Compound, Space group, Case, Functional, Remark, Result
"Al adatom on a free-standing 1T-SnS2 monolayer with a nearest-neighbour S divacancy across the layer, one vacancy in the top and one in the bottom face", -, -, RPBE on r²SCAN+rVV10 geometries, the same calculation in r2SCAN+rVV10 missed its lab check; a lower state that displaces an atom of the sheet isn't counted, "binding energy at the most stable site, relative to the free atom (positive = bound) 2.84 eV"
"hydroxylated α-cristobalite SiO2(101) (single silanols, 4.9 OH/nm²)", -, "band of the Si-O stretch of OH bonded to Si (mixed with the motion of the slab's own bonds; bend of OH bonded to Si; the higher in wavenumber of 2 such; 6 modes per cell) at the reacting site before the step O-MoOCl3* + H2O → O-MoOCl2(OH)* + HCl (earlier: MoOCl4 binds at O-H and loses Cl as HCl), in-plane cell area of 1.6 nm²", PBEsol, -, d_avg of the bonds involved in the stretching mode 1.630 Å
reaction Al(EtCp)Cl2* → Al(EtCp)Cl* + Cl* on Al-terminated Ni2Al3(10-11), -, -, rev-vdW-DF2, this method puts whole depositions too far uphill, ΔE_rxn (species adsorbed separately) -0.13 eV
HZO, Pc, "pair made of C incorporated on the O sublattice and Sc incorporated on the Hf sublattice (C_O–Sc_Hf), polar orthorhombic phase, Hf and Zr in alternate (001) planes, charge -1, at a 3-fold site of O, C1 symmetry, atom: the defect's C, with 1 O, 2 Zr, 1 Hf and 1 Sc as neighbours", r²SCAN, -, maximum eigenvalue of the atom's 3×3 on-site Hessian block (all other atoms frozen) 22.5 eV/Å²; middle eigenvalue of the on-site force-constant matrix with all other atoms held fixed 18.0 eV/Å²; smallest eigenvalue of the on-site force-constant matrix with all other atoms held fixed 10.5 eV/Å²
beta-gallium(III) oxide, C2/m, "Au incorporated on the Ga sublattice (Au_Ga), 6-fold O-coordinated Ga site, mean distance 2.00 Å, total magnetic moment 0 μB for q = +2 and 1 μB for q = +1", HISS, such values missed their lab check, "relaxation energy in charge state +2, from the equilibrium geometry of charge state +1 1.45 eV; HR factor, q = +2, starting at the q = +1 geometry 26; effective phonon energy ħΩ in charge state +2, along the +2/+1 configuration coordinate 51 meV; relaxation energy in charge state +1, from the equilibrium geometry of charge state +2 1.45 eV; HR factor, q = +1, starting at the q = +2 geometry 32; effective phonon energy ħΩ in charge state +1, along the +2/+1 configuration coordinate 41 meV"
corundum (aluminum oxide), -, "Zn incorporated on the Al sublattice (Zn_Al), total magnetic moment 2 μB for q = +1 and 1 μB for q = 0", DD-r²SCAN, such values missed their lab check, "relaxation energy in charge state +1, from the equilibrium geometry of charge state 0 1.18 eV; relaxation energy in charge state 0, from the equilibrium geometry of charge state +1 1.58 eV"
polar orthorhombic (Pca21) ZrO2 with Si on 3.12% of the cation sites and Ce on 3.12% of the cation sites, -, "stress-free, one quasi-random Zr30SiCeO64 cell, uniform polarization reversal with oxygen crossing the cation planes, through Pbcm", r²SCAN+rVV10, this method missed its lab check; real films switch at far lower fields, "ideal coercive field from the steepest point of the switching energy profile, forward 14.7 MV/cm; intrinsic switching field from the maximum slope of the energy path, backward 16.6 MV/cm"
reaction CoCp2(g) + 2 SiH3CH3(g) → CoSi2(s) + 6 C2H2(g) + 5 H2(g), -, -, ωB97M(2) with measured sublimation enthalpies and rev-vdW-DF2's formation energy of the solid, the same calculation in ωB97M-V missed its lab check, enthalpy of reaction at 298 K 12.20 eV
"amorphous multicomponent oxide with In, Ga and Zn cations in a mole ratio of 4:1:1", -, "In atom (bonded to 6 O; 3.27 Å from the defect) at interstitial H (charge -1; as H on metal; nearest metals Ga at 1.6 Å, In at 2.0 Å, In at 3.1 Å, In at 3.3 Å and In at 3.4 Å)", HSE06 on r²SCAN geometries, "such values missed their lab check, which had only other elements; a learned potential made the glass; usually not the lowest form at this charge; includes a lasting rearrangement of the glass", C_Q(¹¹⁵In) -145 MHz
"(2×1) Ge(100) with H on every dimer atom, one each, plus 1.6 adsorbed HF per nm²", -, surface area of 1.28 nm² per cell, r²SCAN+rVV10, "a rebuilt layer, which a real surface needn't reach", "pre-modification mean Bader charge of surface Ge that becomes bonded to 1 added H 0.31 e; mean Bader charge of surface Ge bonded to 1 added H, after modification 0.63 e; initial mean bond distance to back-bonded Ge neighbours, intact bonds, for surface Ge that takes up 1 added H 2.447 Å; ⟨d(Ge–Ge)⟩ of the intact back bonds after modification for surface Ge bonded to 1 of the added H atoms 2.435 Å"
"SiH4* → SiH3* + H* step on Ni/Si-terminated NiSi(111) carrying 1.9 preadsorbed N,N'-dimethylacetamidinate (Me-amd) ligands per nm²", -, "1.54 nm² cell, Me-amd: N,N'-dimethylacetamidinate", harmonic transition-state theory on RPBE//rev-vdW-DF2, the search may have missed a lower arrangement of the layer, "common logarithm of the reaction probability per surface collision from the gas phase at 300 °C, layer blocking not included -8.2"
Sc2O3 (amorphous), -, "one Ne atom, at one cell's bottleneck, in a ring of 5 Sc and 5 O atoms, centred 1.52 Å from the nearest atom of the undisturbed glass, closest contact Ne to Sc 2.18 Å", r²SCAN+rVV10, "a learned potential made the glass; bonds of the glass change; one of the path's saddles is unconfirmed, so the barrier may be too low; a lower path may be missing", hopping distance for the barrier crossing 4.9 Å; max net atomic shift over the hop (glass atoms only) 0.5 Å; ETS − E(shallower site) for that single hop at coarser settings 1.05 eV; single-jump Ea from the more stable side (coarser settings) 1.12 eV
"Sc,F-codoped t-Hf0.5Zr0.5O2 (P42/nmc) with 3.12% Sc on the cation sublattice and 1.56% F on the anion sublattice", -, "no applied stress, one SQS realization with cell contents Zr16Hf15ScO63F", PBEsol, the same calculation in r2SCAN+rVV10 missed its lab check; functionals disagree widely, average clamped static dielectric constant 68.8; lowest principal clamped static permittivity ε^S 19.0; middle principal static relative permittivity at fixed strain 84.9; highest principal static k value at fixed strain 102.5
amorphous In-Zn oxide (In:Zn = 2:1), -, "O atom (bonded to 3 In and 1 Zn at 1.89 to 2.33 Å), defect-free, quenched sample 3", LAK on r²SCAN geometries, such values missed their lab check; a learned potential made the glass, ¹⁷O NMR quadrupolar coupling parameter C_Q 1.38 MHz
Si–Si oxidation in Si(OH)3–SiH2SiH3 (Si cluster model) by CH3COOOH(aq), -, "stepwise oxidative pathway, 1 M etchant, 3 added explicit waters", B3LYP-D4/C-PCM, this method missed its lab check, Gibbs free energy increase at 25 °C between the two points that define the ωB97M-V barrier 56.9 kJ/mol
shorted FeCAP made of (111)-oriented Pca21 Hf0.5Zr0.5O2 and Ru(0001) electrodes, -, "6 cation planes thick, ordered alloy, hcp Ru strained to fit the film, abrupt single-domain model, polarization relative to cubic fluorite, Al replacing the metal in the top electrode's first plane, P pointing away from the top interface", RPBE on r²SCAN+rVV10 geometries, not checked against measurements, n-type barrier-height shift at the top interface compared with the unmodified one -0.60 eV
"metal-insulator-metal stack (amorphous HfO2, TaN(001) electrodes, O excess of 4.8 atoms/nm²)", -, N atom (bonded to 5 Ta at 2.11 to 2.34 Å and 1 Hf at 2.51 Å; 3.0 Å from the defect's centre; 0.4 Å outside the electrode's outer plane) at H on O's site (1.9 Å into the amorphous HfO2 from the electrode's outer plane) in a stack, PBEsol ΔSCF on r²SCAN geometries, "atoms' shifts narrowly missed their lab check; one small model of the interface; the stack has a lower, rebuilt form; includes a wider rearrangement of the stack; atoms move off their sites", "N 1s BE shift vs. the same atom without the defect 0.59 eV; initial-state N 1s binding energy shift relative to the same atom in the defect-free structure 0.57 eV; N 1s chemical shift due to final-state effects, relative to the same atom in the defect-free system 0.02 eV"
gallium nitride, -, "pair made of P incorporated on the N sublattice and interstitial F (P_N–F_i), total magnetic moment 0 μB for q = +1 and 1 μB for q = 0", HISS, one charge is never the lowest (negative U); such values missed their lab check, vertical photoionization energy for electron emission from charge state 0 3.76 eV; vertical emission energy for radiative hole capture at charge state 0 0.29 eV
polar orthorhombic Hf0.5Zr0.5O2 (space group Pca2₁), -, "(011) film, -2% biaxial strain, Hf16Zr16O64 SQS cell, homogeneous polarization switching via Pbcm with O crossing the cation planes", HSE06 on r²SCAN+rVV10 geometries, not checked against measurements, polarization reversal barrier 166.6 meV per formula unit
clean Mo(110) surface, -, "surface Mo atom (bonded to 10 Mo, and to C and Ru of the adsorbate; level with the adsorbate-free surface's top heavy atom) beside intact adsorbed (2,4-dimethylpentadienyl)(ethylcyclopentadienyl)ruthenium, adsorbed at a surface density of 0.89 × 10¹⁴ per cm²", r²SCAN+rVV10, "partly dissociated, with a bond stretched by over 18%", shortest Mo–Mo bond 2.65 Å; largest bonded Mo–Mo distance 3.16 Å; Mo–C bond length to the adsorbate 2.21 Å; Mo–Ru bond length to the adsorbate 2.90 Å
an O vacancy near the interface of amorphous Al2O3 on monolayer MoS2, -, "6.3 Å into the amorphous Al2O3 from interface 2, at a site bonded to 3 Al", HSE06+D3(BJ), one site in one model, net spin polarization N↑ − N↓ in charge state 0 0.00 μB; shortest Al-Al distance across the vacancy in charge state 0 2.56 Å
atomic Cl on Si-terminated TaSi2(10-12) with 7.9 Cl per nm² preadsorbed, -, in-plane cell area 1.53 nm², optB88-vdW//rev-vdW-DF2, the same calculation in rev-vdW-DF2 missed its lab check on clean surfaces; the surface itself rearranges; the layer rearranges into a lower form than its reference; the layer has a lower arrangement that the search missed; may include a further rebuilding of the surface, binding energy to the surface (negative if bound) -2.84 eV; ΔΔE_ads vs. clean surface (positive = weaker binding) 0.73 eV
"amorphous multicomponent oxide with In, Ga and Zn cations in a mole ratio of 2:1:3", -, "Ga atom (bonded to 4 O at 1.81 to 1.88 Å), no defects, quench #4", LAK on r²SCAN geometries, such values missed their lab check; a learned potential made the glass, ⁷¹Ga quadrupolar coupling constant C_Q 16.8 MHz
amorphous In-Zn oxide (In:Zn = 5:1), -, "In atom (bonded to 5 O; to 6 O without the defect; 3.11 Å from the defect) at interstitial H (charge -1; as a hydroxyl; nearest metals Zn at 2.5 Å, In at 2.7 Å, In at 2.9 Å, In at 2.9 Å and In at 3.1 Å)", LAK on r²SCAN geometries, "such values missed their lab check, which had only other elements; a learned potential made the glass; it may ionize in a larger cell; metals trap two of the electrons, and in HSE06 such forms are almost never as stable as charge +1; includes a lasting rearrangement of the glass", C_Q(¹¹⁵In) -261 MHz
x = 1.5 composition of a-SiOₓ modeled by Si44O66, -, "reaction Si-O + H2 → Si-H + H-O of one molecule with one Si-O bond, one representative reaction site, 1.62 Å bond, target Si linked to 3 O and 1 Si, leaving-group O linked to 2 Si at 148° to that bond", r²SCAN on r²SCAN+rVV10 geometries, the same calculation in r2SCAN+rVV10 missed its lab check on reaction energies; the glass is a bond-switching model, "ΔrE relative to the infinitely separated molecule and glass, negative if exoergic 1.89 eV"
"amorphous multicomponent oxide with In, Ga and Zn cations in a mole ratio of 1:3:6", -, "Zn atom (bonded to 4 O at 1.94 to 2.03 Å), no defects, quench #8", LAK on r²SCAN geometries, such values missed their lab check; a learned potential made the glass, ⁶⁷Zn NQCC (C_Q) 20.5 MHz
an O vacancy with added H and F near the interface of amorphous HfO2 on amorphous SiO2, -, 0.3 Å into the amorphous HfO2 from interface 1, r²SCAN, one site in one model; not checked against measurements, "binding energy (positive if bound) w.r.t. free H and F atoms, total charge +1 before and after 7.19 eV; binding energy (positive if bound) w.r.t. free H and F atoms, total charge 0 before and after 8.48 eV; energy to remove one H and one F atom to the free-atom limit, Fermi level at the bottom of the a-HfO2 conduction band 9.46 eV"
ZrBr adsorbed on Si-terminated ZrSi2(021) (axes c < a < b), -, -, RPBE//rev-vdW-DF2, the same calculation in rev-vdW-DF2 missed its lab check, "E_form (ref. Zr(s), HBr(g), H2(g)) -2.59 eV"
monoclinic zirconium dioxide, -, "pair made of C incorporated on the O sublattice and Si incorporated on the Zr sublattice (C_O–Si_Zr), charge -1, spin 1/2, on the O site with 4 Zr at a mean 2.21 Å, about C1 symmetry, nucleus: Zr with 6 O at 2.04 to 2.30 Å and 1 C at 2.38 Å, 2.38 Å from the atom with the most spin", r²SCAN on HSE06 geometries, this charge is never the stable one, e²qQ/h (⁹¹Zr) -29.0 MHz; net unpaired spin inside the atomic Voronoi polyhedron 0.059 electrons
one Cs atom on free-standing monolayer 1H-MoSe2 with a vacancy of one Mo and three of its Se neighbours (cut from the upper face), -, "where it lands from above, in a periodic sheet of 77 atoms", HSE06+rVV10 on r²SCAN+rVV10 geometries, -, highest occupied level relative to vacuum on the atom side -4.74 eV; lowest unoccupied level relative to vacuum on the atom side -3.73 eV
interstitial H near the interface of pseudomorphic Al0.5Ga0.5N on GaN(0001), -, "5.1 Å into the GaN from interface 2, the N face, (000-1), of GaN against Al0.5Ga0.5N, bonded to 1 N at charge +1, bonded to 3 Ga at charge -1", TASK, one site in one model; its depth differs with its charge; the same calculation in HSE06 missed its lab check, "effective electron correlation energy, U_eff, of the defect in charge state 0 -2.00 eV"
reaction of RhCl3 with H2O2 to form Rh(OOH)Cl2 and HCl in the gas phase, -, -, ωB97M-V//ωB97X-D3(BJ), this method missed its lab check on transition metals' reaction enthalpies; a ground state's spin is unsure, "reaction enthalpy ΔHr (298 K) -9.5 kJ/mol; ΔG_rxn (100 °C, 1 bar) -1.9 kJ/mol; ΔG_rxn (200 °C, 1 bar) -0.2 kJ/mol; ΔG_rxn (300 °C, 1 bar) 1.4 kJ/mol; ΔG_rxn (400 °C, 1 bar) 2.8 kJ/mol"